wurtzite AlN (P63mc), Ga on Al's site next to Y on Al's site, charge +1, spin 1/2, about C1 symmetry, nucleus: N with 3 Al at 1.88 to 1.90 Å and 1 Ga at 1.90 Å, 2.85 Å from the atom with the most spin / DD-PBE0 on HSE06 geometries / isotropic part of the nitrogen-14 hyperfine tensor: 2.73 MHz / dipolar hyperfine coupling T of ¹⁴N (A∥ = A_iso + 2T): 4.23 MHz / quadrupolar coupling constant C_Q for nitrogen-14: 1.43 MHz / atomic spin population (Voronoi partitioning): 0.075 electrons
α-gallium(III) nitride, Ga-site Sn paired with a missing Ga atom (Sn_{Ga}–v_{Ga}), charge +1, spin 3/2, about Cs symmetry, nucleus: N with 3 Ga at 1.93 to 1.94 Å, with the most spin, mean of 2 alike / DD-PBE0 on HSE06 geometries (remark: the ground state is unsure) / isotropic part of the nitrogen-14 hyperfine tensor: 10.9 MHz / dipolar hyperfine coupling T of ¹⁴N (A∥ = A_iso + 2T): 12.7 MHz / quadrupolar coupling constant C_Q for nitrogen-14: 4.17 MHz / atomic spin population (Voronoi partitioning): 0.843 electrons